Simulation summary

We ran DFT (PBEsol) on the point defect Nb_Ti in NiTiSi2 (space group P4/mmm) (1 in 8) and found that its ΔE_sub is 0.6 eV.